DFT results

| crystal | system | theory | remark | electron barrier Φ<sub>e</sub> at the interface with negative bound polarization charge [eV] | E<sub>C</sub> − E<sub>F</sub> at the interface that the polarisation points towards [eV] | p-type Schottky barrier with polarisation pointing away from the interface [eV] | p-type SBH (polarization into the interface) [eV] |
|---|---|---|---|---|---|---|---|
| wurtzite Zn<sub>0.67</sub>Mg<sub>0.33</sub>O(0001) capacitor with N-terminated WN(0001) electrodes under short-circuit boundary conditions | 8 cation layers, cation-ordered alloy with the minority species in zigzag chains, NiAs-structured WN strained into lattice match with the film, sharp-interface monodomain model | PBEsol on r2SCAN+rVV10 geometries | the same calculation in HSE06 missed its lab check; an electrode reconstructed; carriers spilled into the film in r2SCAN+rVV10, so barriers and fields reflect a pinned band edge, not the interface | 1.73 | 1.21 | -0.09 | 0.43 |